crystal; system; theory; remark; O K-edge NEXAFS onset shift referenced to the same atom without the defect [eV]; shift in the center of gravity of the O K-edge absorption relative to the same atom without the defect [eV]
a-InGaZnO4 obtained at a quenching rate of 270 K ps⁻¹; "O atom (of a hydroxyl; neighbours Zn at 2.05 Å (which has 4 O), In at 2.22 Å (5 O), In at 2.25 Å (6 O); H at 0.966 Å; 0.97 Å from the defect) at interstitial H (charge +1; as a hydroxyl; nearest metals Zn at 2.5 Å, In at 2.8 Å, In at 2.8 Å, Ga at 3.0 Å and In at 3.1 Å)"; r2SCAN with a full core hole; "such values missed their lab check; a learned potential made the glass"; 2.56; 0.94
amorphous In-Ga oxide (In:Ga = 1:5); "O atom (neighbours Ga at 1.82 Å (which has 4 O), Ga at 1.85 Å (4 O), Ga at 1.91 Å (4 O); 2.44 Å from the defect) at an O vacancy (charge +2; the missing O was bonded to 3 Ga; nearest metals Ga at 2.1 Å, Ga at 2.4 Å, Ga at 3.0 Å, Ga at 3.1 Å and Ga at 3.6 Å)"; r2SCAN with a full core hole; "such values missed their lab check; a learned potential made the glass; includes a lasting rearrangement of the glass"; 0.46; -0.17
amorphous phase of In-Ga-Zn-O with 3:2:1 cation stoichiometry; "O atom (neighbours Ga at 1.84 Å (which has 4 O), Zn at 2.14 Å (6 O), In at 2.27 Å (5 O), In at 2.31 Å (6 O); 3.29 Å from the defect) at an O vacancy (charge +2; the missing O was bonded to 2 In, 1 Ga and 1 Zn; nearest metals Zn at 2.5 Å, In at 2.8 Å, Ga at 2.8 Å, In at 3.3 Å and In at 3.5 Å)"; r2SCAN with a full core hole; "such values missed their lab check; a learned potential made the glass; includes a lasting rearrangement of the glass"; -0.12; 0.10
amorphous phase of In-Ga-Zn-O with 1:2:1 cation stoichiometry; "O atom (neighbours Ga at 1.95 Å (which has 4 O), Zn at 2.07 Å (3 O), Zn at 2.09 Å (5 O), In at 2.11 Å (4 O); 2.42 Å from the defect) at an O vacancy (charge 0; the missing O was bonded to 1 In, 1 Ga and 1 Zn; nearest metals Ga at 1.6 Å, Zn at 1.8 Å, In at 2.5 Å, Zn at 3.2 Å and Ga at 3.3 Å)"; r2SCAN with half a core hole; "such values missed their lab check; a learned potential made the glass"; -1.21; -0.53